Simulation summary

With revTPSS, we obtain for CaTiAu2Ge (space group I-4m2) a near-Fermi-level density of states (DOS, window half-width ≈ 0.2 eV) of 0.556 states/eV per atom.

Calculations on vanadium disulfide (space group R-3m) (+1.6% biaxial strain in the (0001) plane, other dimensions held) with HSE06+D3(BJ) yield a net magnetization of 0.33 μB/atom.

Calculations on CuNiBi2In8 (space group I4/mmm) with HSE06 yield a near-Fermi-level density of states (DOS, window half-width ≈ 0.4 eV) of 0.380 states/eV per atom, a maximum phonon frequency at Γ (simulation cell) of 166.1 cm⁻¹ and a ΔH_mix relative to NiBiIn4 (P4/mmm) and CuBiIn4 (P4/mmm) of 0.030 meV/atom.

With r²SCAN, we obtain for Cu4TiTe2S2 (space group Fmm2) a maximum phonon frequency at Γ (simulation cell) of 379.9 cm⁻¹ and a ΔH_mix relative to Cu4TiS4 (I-42m) and Cu4TiTe4 (I-42m) of 40.72 meV/atom.

Calculations on Sn2SSe2Te (space group P3m1) with rVV10 yield an E_form of -0.26 eV atom⁻¹.

With PBEsol, we obtain for BaPd2Ge (space group R-3m) a room-temperature resistivity of 18.9 uOhm cm.

With r²SCAN, we obtain for anti-K2NiF4-type Ca4Bi2O (remark: without LO-TO splitting) a maximum zone-center phonon frequency (no LO-TO splitting) of 316 cm⁻¹.

Calculations on SrAuSn3 (space group I4mm) with PET-OMAD-S (machine-learned potential) yield a lowest optical-branch frequency at the BZ center (negative for an imaginary mode) of 29.94 cm⁻¹.

Calculations on Al7PAs4Sb2 (space group R3m) (on the lattice of Ga7PAs4Sb2) with HSE06 yield a calculated lowest direct band-gap energy E_dir of 1.512 eV.

When Cu3Si (phase not stated) is measured, the formation enthalpy is -13.6 kJ/mol, or -0.0352 eV/atom. With PBEsol, we obtain for tricopper silicide (space group Cmmm) an E_form of -0.04 eV atom⁻¹.

With HSE06, we obtain for Sc2NiTl (space group P4/mmm) a lowest optical-branch frequency at the BZ center (negative for an imaginary mode) of 77.26 cm⁻¹.

Calculations on In2Al3As2Sb3 (space group R3m) with r²SCAN (remark: without LO-TO splitting) yield a maximum zone-center phonon frequency (no LO-TO splitting) of 359 cm⁻¹.

Calculations on Zr4AsO2S (space group P-6m2) with r²SCAN yield a near-Fermi-level density of states (DOS, window half-width ≈ 0.2 eV) of 0.640 states/eV per atom.

Calculations on PdAu2Zn2 (space group R-3m) (-0.5% biaxial strain in the (0001) plane) with HSE06 yield a near-Fermi-level density of states (DOS, window half-width ≈ 0.2 eV) of 0.178 states/eV per atom, a strain-induced change in total energy of 0.605 meV/atom and a mean biaxial stress (tension positive) of -1.166 GPa.

Calculations on WCu4 (space group I4/mmm) with optB88-vdW yield a near-Fermi-level density of states (DOS, window half-width ≈ 0.2 eV) of 0.405 states/eV per atom.

With PBEsol, we obtain for AgCuZnSiTe3Se (space group P1) an effective mass of electrons of 0.07 m0.

Calculations on Pd3In2 (space group I4/mmm) (on the lattice of Pd3Al2) with r²SCAN (remark: without LO-TO splitting) yield a maximum zone-center phonon frequency (no LO-TO splitting) of 241 cm⁻¹.

With r²SCAN, we obtain for MnFeGa2 (space group Fm-3m) a near-Fermi-level density of states (DOS, window half-width ≈ 0.2 eV) of 0.537 states/eV per atom, an average Fermi velocity of 4.896 10⁵ m/s, a spin polarization P close to the Fermi level of -55.29 % and a largest single-site spin moment (m_max) of 3.577 Bohr magnetons.

Calculations on BaRhAl2 (space group R-3m) with AM05 yield a calculated bandgap of 0.00 eV.

Calculations on CaLuGaSi (space group Amm2) with optB86b-vdW (remark: doubtful) yield an average Fermi velocity of 3.076 10⁵ m/s.

With HSE06+D3(BJ), we obtain for HfZrSnS6 (space group R3) (at 0.5 GPa) a lowest optical-branch frequency at the BZ center (negative for an imaginary mode) of 52.20 cm⁻¹.

Calculations on TaV3CN (space group Imm2) with r²SCAN yield a near-Fermi-level density of states (DOS, window half-width ≈ 0.2 eV) of 0.730 states/eV per atom, a directionally averaged bare plasma frequency of 3.471 eV and a ⟨ρλ⟩ (orientational average) of 12.33 10⁻¹⁶ Ω m².

With r²SCAN, we obtain for SnSi2CGe2 (space group Imm2) (remark: without LO-TO splitting) a maximum zone-center phonon frequency (no LO-TO splitting) of 535 cm⁻¹.

With r²SCAN, we obtain for Ag5InSb (space group P4/mmm) a cell volume per atom of 20.4 Å3/atom.